Simulation summary

compound  space group  theory  remark  ΔH_f [eV/atom]  lab value
Tl2InGaF6  #225  PBE  doubtful: it includes the strain energy of another functional's geometry  -2.16  -
WNb3C2N2  #6  PBEsol  -  -0.77  -
Ho3Ni6Ge2  #229  PBE  -  -0.60  -
HgCdSeTe  #160  SevenNet-l3i5+D3(BJ) (machine-learned potential)  -  -0.27  -
ZrMoGeSi3  #38  PBEsol  -  -0.42  -
PdAl  #166  SevenNet-0 (machine-learned potential)  -  -0.78  PdAl (phase not stated): formation enthalpy = -180 kJ/mol, or -0.95 eV/atom
zinc blende gallium(III) phosphide  #216  PET-OMat-S (machine-learned potential)  -  -0.42  formation enthalpy = -100.2 kJ/mol (zincblende, 298 K)
WTiV2Si4  #25  MACE-MPA-0 (machine-learned potential)  doubtful: it relaxed to a cell whose proportions differ from the given one's by over 8%  -0.28  -
HfZr2NbS8  #25  PBE  -  -1.18  -
La2TiAlSe6  #123  PBE  -  -1.21  -
WSn3S3Se5  #156  r2SCAN+rVV10  doubtful: it includes the strain energy of another functional's geometry  -0.40  -
HfSnS2Se2  #6  rev-vdW-DF2  -  -0.91  -
FeYAsS  #129  SevenNet-l3i5 (machine-learned potential)  doubtful: it relaxed to a cell whose proportions differ from the given one's by over 8%  -0.65  -
SbGa4AlN6  #156  LDA  doubtful: it includes the strain energy of another functional's geometry  -0.63  -
HfSn3O8  P-42m  r²SCAN  -  -2.21  -
Pb2HfRuO6  #12  LAK  doubtful: it includes the strain energy of another functional's geometry  -2.11  -
VMo3  #65  PET-OMat-S (machine-learned potential)  -  -0.07  -
Hf9Mn4B  #194  PBE  -  -0.17  -
ScNb3Al12  #99  MACE-MPA-0 (machine-learned potential)  -  -0.36  -
NiSiC  #216  PBEsol  -  0.79  -
anatase titania  #141  PBE  doubtful: it includes the strain energy of another functional's geometry  -3.02  formation enthalpy = -938.7 kJ/mol (anatase, 298.15 K)
Li5PH2  P4/mmm  PET-OMat-S+D3(BJ) (machine-learned potential)  -  -0.51  -
Al2SbAs  #115  PET-OMat-S (machine-learned potential)  -  -0.28  -
ScInN2  P3m1  PW91  doubtful: it includes the strain energy of another functional's geometry  -0.82  -